Calculated properties

Calculations on nitrogen on the oxygen site (site 5 of 6) in monoclinic ordered Mg0.5Zn0.5O (Cm, #8) (8.33% N doping) with DFT-PBE yield a lattice constant a of 11.91 Å, a lattice constant b of 3.311 Å, a c-axis length of 7.740 Å, an avg. dopant–NN distance (4 neighbors) of 2.032 Å and a relative change in volume per atom of 0.849 %.

With DFT-PBE, we obtain for cadmium on the gallium site in tetragonal ordered In0.5Ga0.25Al0.25N (I-4, #82) (site fraction 1/4) a lattice constant a of 4.787 Å, a c-axis length of 9.545 Å, an avg. dopant–NN distance (4 neighbors) of 2.222 Å and a relative change in volume per atom of 2.255 %.

Calculations on O substituting for N (site 4 of 8) in Ge3Si3N8 (Pm) (6.25% O) with DFT-PBEsol yield a lattice constant a of 7.876 Å, a lattice constant b of 2.988 Å, a c-axis length of 8.019 Å, an avg. dopant–NN distance (3 neighbors) of 1.889 Å and a relative change in volume per atom of 1.974 %.

Calculations on silicon on the indium site (site 3 of 3) in trigonal ordered In0.75Ga0.25Se (P3m1, #156) (8.33% Si doping) with r²SCAN+D3(BJ) yield a lattice constant a of 3.946 Å, a c-axis length of 16.68 Å, an avg. dopant–NN distance (4 neighbors) of 2.420 Å and a relative change in volume per atom of -0.793 %.